First-principles data

Q: What does r2SCAN meta-GGA give for WAl3B8 (Fmmm)?
A: The volume per atom is 8.5 Å³/atom.

Task: estimate the r²SCAN+rVV10 result for BaMg2IrH8 (P-3m1).
Answer: volume per atom 11.1 Å³/atom

Task: estimate the r2SCAN meta-GGA result for Rb4HgAs2 (R-3m).
Answer: volume per atom 42.7 Å³/atom

Q: What does GGA-PBE give for PbInTe2 (R-3m)?
A: The volume per atom is 33.2 Å³/atom.